Simulation summary

| crystal | functional | remark | Cahill-Pohl minimum thermal conductivity at 300 K [W/(m K)] | Cahill-Pohl minimum thermal conductivity at high temperature [W/(m K)] | longitudinal speed of sound [km/s] | transverse speed of sound [km/s] |
|---|---|---|---|---|---|---|
| amorphous indium germanium zirconium oxide (Ge/(In+Ge+Zr) = 0.25, Zr/(In+Ge+Zr) = 0.14) | r²SCAN+rVV10 | a learned potential made the glass | 0.90 | 1.0 | 4.89 | 2.50 |